DFT results

MEAM (force field) predicts that Mn5Fe2Ni7 [P4/mmm, tetragonal] (remark: without LO-TO splitting) has a top zone-centre optical mode of 305 1/cm.
SevenNet-l3i5 (machine-learned potential) gives Mn6CoAl [P4/mmm, tetragonal] (remark: without LO-TO splitting) a top zone-centre optical mode of 309 1/cm.